aqueous cleavage of the Si-O bond of SiF-O at a corner of the cube Si8O12, whose other corners bear H (a cluster model of SiO2) by HF2⁻, 3 additional explicit water molecules, 1 M etchant, associative mechanism / r2SCAN-D4/SMD//B3LYP-D4 (remark: this method missed its lab check; the change with temperature is unreliable) / log10 of the per-bond transition state theory rate in s⁻¹ at 80 °C in 1 M etchant: 5.1
the aqueous cleavage of the Si-N bond of Si(CH3)(OH)2-NHSiH3 (a cluster model of SiCN) by H3PO4 with H3O⁺, 3 further explicit waters, etchant at 1 mol/L, its parts already together, associative path / r2SCAN-D4/SMD//B3LYP-D4 (remark: this method missed its lab check; the change with temperature is unreliable; ωB97M-V's Si-N barriers are far below those from measured etch rates) / log10(k_Eyring/s⁻¹) per bond at 80 °C with 1 mol/L pre-associated etchant: 5.2 / log10(k_Eyring/s⁻¹) per bond at 160 °C with 1 mol/L pre-associated etchant: 4.5
oxidation of the Si-Si bond in the silicon cluster model SiH(SiH3)2-SiH3 by aqueous H2O2/HCl, microsolvated by 3 additional waters, 1 M etchant with its components preassociated, oxidation in a single step / ωB97M-V/C-PCM//B3LYP-D4 (remark: this method missed its lab check; another saddle is lower in this method) / log10(k_Eyring/s⁻¹) per bond at 25 °C with 1 mol/L pre-associated etchant: -14.2
HOCl oxidation of the Si–H bond of the Si model cluster SiH(SiH3)2–H in water, oxidation in a single elementary step, 1 molar etchant, 3 more waters included explicitly / ωB97M-V/SMD//B3LYP-D4 (remark: this method missed its lab check; the change with temperature is unreliable; only the oxidant's O transfer was searched, and its Cl transfer may be much faster) / log10 of the per-bond transition state theory rate in s⁻¹ at 80 °C in 1 M etchant: -9.3
SiF3-OSi(OH)3 + H2O Si-O bond-cleavage step in water with CH3COOH help, on a cluster model of SiO2, 3 additional explicit water molecules, 1 M etchant, associative mechanism / LC-ωPBE-D3(BJ)/SMD//B3LYP-D4 (remark: this method missed its lab check; the change with temperature is unreliable; a lower path may exist) / log10 of the per-bond transition state theory rate in s⁻¹ at 80 °C in 1 M etchant: 5.9
hydrolytic cleavage of the germanium–silicon bond of the SiGe model compound GeH(SiH3)2-SiH3 by H3O⁺ in aqueous acid, with 3 extra water molecules treated explicitly, 1 mol L⁻¹ etchant, direct pathway involving no adduct / LC-ωPBE-D3(BJ)/SMD//B3LYP-D4 (remark: this method missed its lab check; the change with temperature is unreliable; ωB97M-V's barriers for Ge and SiGe are far above those from measured etch rates) / log10 of the per-bond transition state theory rate in s⁻¹ at 80 °C in 1 M etchant: -20.2 / log10 of the per-bond transition state theory rate in s⁻¹ at 160 °C in 1 M etchant: -15.7
Si-B bond breaking in the B-doped Si model anion SiF3-BH3⁻ by OH⁻ in aqueous solution, 3 additional explicit water molecules, 1 M etchant, associative mechanism / ωB97M-V/C-PCM//B3LYP-D4 (remark: this method missed its lab check; the change with temperature is unreliable; continuum solvation is poor at so high a charge) / log10 of the per-bond transition state theory rate in s⁻¹ at 80 °C in 1 M etchant: -6.8
the aqueous cleavage of the Si-O bond of Si(OH)2-O in the ring Si(OH)2O(SiH2O)4 (a cluster model of SiO2) by HF2⁻ with NH4⁺, 3 further explicit waters, etchant at 1 mol/L, its parts already together, associative path / PBE0-D3(BJ)/SMD//B3LYP-D4 (remark: this method missed its lab check; the change with temperature is unreliable) / log10(k_Eyring/s⁻¹) per bond at 80 °C with 1 mol/L pre-associated etchant: 4.4
breaking of the germanium–silicon bond of GeH(OH)2-SiH3, a cluster mimicking SiGe, by the F⁻ anion with the NH4⁺ cation in water, 3 additional explicit water molecules, 1 M preassociated etchant, associative pathway / LC-ωPBE-D3(BJ)/SMD//B3LYP-D4 (remark: this method missed its lab check; the change with temperature is unreliable; ωB97M-V's barriers for Ge and SiGe are far above those from measured etch rates) / log10(k_Eyring/s⁻¹) per bond at 80 °C with 1 mol/L pre-associated etchant: -11.6
wet-etch step in which aqueous OH⁻ breaks the In-O bond of the In2O3 cluster model InCl2(H2O)-OIn(OH)2(H2O), 3 extra explicit H2O, [etchant] = 1 M, hydrolysis pathway / LC-ωPBE-D3(BJ)/SMD//B3LYP-D4 (remark: this method missed its lab check; the change with temperature is unreliable; the metal has fewer neighbors than in many solids, so may react far more easily than its film; the metal may hold too few waters; ωB97M-V's barriers on metals are below measured ones; forms with a further bridge, which can be much lower, were left out) / log10 of the per-bond transition state theory rate in s⁻¹ at 80 °C in 1 M etchant: 9.2
the aqueous cleavage of the Ge-N bond of GeF3-NHGe(OH)3 (a cluster model of the oxidised surface of a nitride of Ge) by HCl, 3 further explicit waters, etchant at 1 mol/L, its parts already together, associative path / r2SCAN-D4/SMD//B3LYP-D4 (remark: this method missed its lab check; the change with temperature is unreliable; rough, as its top isn't a saddle) / log10(k_Eyring/s⁻¹) per bond at 80 °C with 1 mol/L pre-associated etchant: 5.8
aqueous cleavage of the Si-H bond of Si(OSiH3)3-H (a cluster model of silicon's native oxide) by water (helped by ethylenediamine), 3 additional explicit water molecules, 1 M etchant, associative mechanism / LC-ωPBE-D3(BJ)/SMD//B3LYP-D4 (remark: this method missed its lab check; the change with temperature is unreliable) / log10 of the per-bond transition state theory rate in s⁻¹ at 80 °C in 1 M etchant: 2.3
the aqueous cleavage of the Ti-N bond of Ti(OH)3-NHTi(OH)3 (a cluster model of the oxidised surface of a nitride of Ti) by F⁻, 3 further explicit waters, etchant at 1 mol/L, a path on which the metal first binds the new group / ωB97M-V/C-PCM//B3LYP-D4 (remark: this method missed its lab check; the change with temperature is unreliable; the metal has fewer neighbors than in many solids, so may react far more easily than its film; the metal may hold too few waters; ωB97M-V's barriers on metals are below measured ones; forms with a further bridge, which can be much lower, were left out) / log10 of the per-bond transition state theory rate in s⁻¹ at 80 °C in 1 M etchant: 9.4
aqueous cleavage of the Si-O bond of Si(OH)3-OPO(OH)2 (a cluster model of phosphosilicate glass) by HF with HCl, 3 additional explicit water molecules, 1 M preassociated etchant, associative pathway / PBE0-D3(BJ)/SMD//B3LYP-D4 (remark: this method missed its lab check; the change with temperature is unreliable) / log10(k_Eyring/s⁻¹) per bond at 80 °C with 1 mol/L pre-associated etchant: 5.7
H2O2/NH3-mediated oxidation of the Si-Si bond of SiH(OSiH3)(SiH3)-SiH3 (cluster model for native silicon oxide) in water, +3 explicit H2O, [preassociated etchant] = 1 M, stepwise oxidation / r2SCAN-D4/SMD//B3LYP-D4 (remark: this method missed its lab check; the change with temperature is unreliable) / log10(k_Eyring/s⁻¹) per bond at 80 °C with 1 mol/L pre-associated etchant: 6.7
the aqueous cleavage of the Si-O bond of SiF3-OSiH3 (a cluster model of SiO2) by HF, no further explicit waters, etchant at 1 mol/L, associative path / LC-ωPBE-D3(BJ)/SMD//B3LYP-D4 (remark: this method missed its lab check; the change with temperature is unreliable) / log10 of the per-bond transition state theory rate in s⁻¹ at 80 °C in 1 M etchant: -3.2
the aqueous cleavage of the Hf-O bond of Hf(OH)3-OHf(OH)3 (a cluster model of HfO2) by H3PO4, 2 further explicit waters, etchant at 1 mol/L, a path on which the metal first binds the new group / LC-ωPBE-D3(BJ)/SMD//B3LYP-D4 (remark: this method missed its lab check; the change with temperature is unreliable; the metal has fewer neighbors than in many solids, so may react far more easily than its film; the metal may hold too few waters; ωB97M-V's barriers on metals are below measured ones; forms with a further bridge, which can be much lower, were left out) / log10 of the per-bond transition state theory rate in s⁻¹ at 80 °C in 1 M etchant: 5.4 / log10 of the per-bond transition state theory rate in s⁻¹ at 160 °C in 1 M etchant: 6.8
the aqueous cleavage of the Si-Si bond of SiHF2-SiH3 (a cluster model of silicon) by water (helped by NH3), 3 further explicit waters, etchant at 1 mol/L, associative path / ωB97M-V/C-PCM//B3LYP-D4 (remark: this method missed its lab check; the change with temperature is unreliable) / log10 of the per-bond transition state theory rate in s⁻¹ at 80 °C in 1 M etchant: 5.3
aqueous-phase oxidation of SiH2(OH)-GeH3 (a model cluster for SiGe) with H2SO5 at the Si-Ge bond, +3 explicit H2O, [preassociated etchant] = 1 M, stepwise oxidation / PBE0-D3(BJ)/SMD//B3LYP-D4 (remark: this method missed its lab check; the change with temperature is unreliable; a lower path may exist; ωB97M-V's barriers for Ge and SiGe are far above those from measured etch rates) / log10(k_Eyring/s⁻¹) per bond at 80 °C with 1 mol/L pre-associated etchant: 0.0 / log10(k_Eyring/s⁻¹) per bond at 130 °C with 1 mol/L pre-associated etchant: 0.4
aqueous cleavage of the Si-O bond of Si(CH3)(OH)2-OSiH3 (a cluster model of a low-k organosilicate) by acetic acid, 3 additional explicit water molecules, 1 M etchant, associative mechanism / LC-ωPBE-D3(BJ)/SMD//B3LYP-D4 (remark: this method missed its lab check; the change with temperature is unreliable) / log10 of the per-bond transition state theory rate in s⁻¹ at 80 °C in 1 M etchant: -1.4
H2SO5 oxidation of the Si-Si bond in SiH3-SiH3, a cluster model of silicon, in water, microsolvated by 3 additional waters, 1 M etchant with its components preassociated, oxidation in a single step / PBE0-D3(BJ)/SMD//B3LYP-D4 (remark: this method missed its lab check; the change with temperature is unreliable) / log10(k_Eyring/s⁻¹) per bond at 80 °C with 1 mol/L pre-associated etchant: -6.0 / log10(k_Eyring/s⁻¹) per bond at 130 °C with 1 mol/L pre-associated etchant: -4.7
Si–H bond cleavage by water, assisted by aqueous NH3, in Si(SiH3)F2-H (a cluster model of Si), 3 additional explicit water molecules, 1 M etchant, associative mechanism / LC-ωPBE-D3(BJ)/SMD//B3LYP-D4 (remark: this method missed its lab check; the change with temperature is unreliable) / log10 of the per-bond transition state theory rate in s⁻¹ at 80 °C in 1 M etchant: 3.2
H3PO4-mediated Si–N bond cleavage in the SiF3-NHSiH3 cluster model of SiN_x in water, 4 additional explicit water molecules, 1 M etchant, associative mechanism / r2SCAN-D4/SMD//B3LYP-D4 (remark: this method missed its lab check; the change with temperature is unreliable; another path, with a much lower barrier, may be taken instead; ωB97M-V's Si-N barriers are far below those from measured etch rates) / log10 of the per-bond transition state theory rate in s⁻¹ at 80 °C in 1 M etchant: 6.9 / log10 of the per-bond transition state theory rate in s⁻¹ at 160 °C in 1 M etchant: 7.9
aqueous Ge(OGeH3)2(OH)-OGeH3 + H3PO4 reaction (Ge–O cleavage, GeO2 cluster model), 3 additional explicit water molecules, 1 M etchant, associative mechanism / ωB97M-V/C-PCM//B3LYP-D4 (remark: this method missed its lab check; the change with temperature is unreliable) / log10 of the per-bond transition state theory rate in s⁻¹ at 80 °C in 1 M etchant: 4.0 / log10 of the per-bond transition state theory rate in s⁻¹ at 160 °C in 1 M etchant: 3.2
Si–N bond cleavage in the silicon nitride cluster model Si(NH2)2(OH)-N(SiH3)2 by HF with HCl in aqueous solution, 3 additional explicit water molecules, 1 M preassociated etchant, associative pathway / r2SCAN-D4/SMD//B3LYP-D4 (remark: this method missed its lab check; the change with temperature is unreliable; probably overstates the barrier, as another protonated group would leave first; ωB97M-V's Si-N barriers are far below those from measured etch rates) / log10(k_Eyring/s⁻¹) per bond at 80 °C with 1 mol/L pre-associated etchant: 5.0
wet-etch step in which aqueous F⁻ breaks the In-N bond of the InN cluster model In(OH)F(H2O)-NHIn(OH)2(H2O), microsolvated by 3 extra waters, 1 mol/L etchant, metal binds the entering ligand first / r2SCAN-D4/SMD//B3LYP-D4 (remark: this method missed its lab check; the metal has fewer neighbors than in many solids, so may react far more easily than its film; the metal may hold too few waters; ωB97M-V's barriers on metals are below measured ones; forms with a further bridge, which can be much lower, were left out) / log10 of the per-bond transition state theory rate in s⁻¹ at 25 °C in 1 M etchant: 1.0
the aqueous oxidation of the Si-H bond of Si(SiH3)2(OH)-H (a cluster model of silicon) by H2O2 with NH3, 3 further explicit waters, etchant at 1 mol/L, its parts already together, multistep oxidation / r2SCAN-D4/SMD//B3LYP-D4 (remark: this method missed its lab check; the change with temperature is unreliable) / log10(k_Eyring/s⁻¹) per bond at 80 °C with 1 mol/L pre-associated etchant: 4.2
the aqueous oxidation of the Si-As bond of SiH2(OH)-AsH2 (a cluster model of arsenic-doped silicon) by H2O2 with F⁻, 3 further explicit waters, etchant at 1 mol/L, its parts already together, multistep oxidation / LC-ωPBE-D3(BJ)/SMD//B3LYP-D4 (remark: this method missed its lab check; the change with temperature is unreliable) / log10(k_Eyring/s⁻¹) per bond at 80 °C with 1 mol/L pre-associated etchant: -3.3
aqueous reaction of OH⁻ and N(CH3)4⁺ with Si(NH2)2F-N(SiH3)2 (a model cluster for Si3N4) that breaks the Si–N bond, 3 additional explicit water molecules, 1 M preassociated etchant, associative pathway / r2SCAN-D4/SMD//B3LYP-D4 (remark: this method missed its lab check; the change with temperature is unreliable; ωB97M-V's Si-N barriers are far below those from measured etch rates) / log10(k_Eyring/s⁻¹) per bond at 80 °C with 1 mol/L pre-associated etchant: 5.0
wet-etch step in which aqueous OH⁻ breaks the Zr-O bond of the ZrO2 cluster model Zr(OH)3-OZr(OH)3, hydrolysis route, +1 explicit H2O, 1 M etchant / PBE0-D3(BJ)/SMD//B3LYP-D4 (remark: this method missed its lab check; the change with temperature is unreliable; the metal has fewer neighbors than in many solids, so may react far more easily than its film; the metal may hold too few waters; with so few waters the barrier may be far off; ωB97M-V's barriers on metals are below measured ones; forms with a further bridge, which can be much lower, were left out) / log10 of the per-bond transition state theory rate in s⁻¹ at 80 °C in 1 M etchant: 5.2
aqueous cleavage of the Ti-N bond of Ti(NH2)3-NHTi(NH2)3 (a cluster model of a nitrogen-rich nitride of Ti) by water, hydrolyzed in pure water, 3 more waters included explicitly / ωB97M-V/C-PCM//B3LYP-D4 (remark: this method missed its lab check; the metal has fewer neighbors than in many solids, so may react far more easily than its film; the metal may hold too few waters; ωB97M-V's barriers on metals are below measured ones; forms with a further bridge, which can be much lower, were left out) / log10 of the pseudo-first-order Eyring rate constant per bond in s⁻¹ at 25 °C in pure water: 7.1
the aqueous oxidation of the Si-B bond of SiH2(OH)-BH3⁻ (a cluster model of boron-doped silicon) by H2O2 with HCl, 3 further explicit waters, etchant at 1 mol/L, its parts already together, one-step oxidation / DLPNO-CCSD(T)/CBS//B3LYP-D4 plus ωB97M-V/SMD solvation (remark: this method missed its lab check; the change with temperature is unreliable; another of the molecules may react from a side branch more easily; a lower path may exist) / log10(k_Eyring/s⁻¹) per bond at 80 °C with 1 mol/L pre-associated etchant: -4.2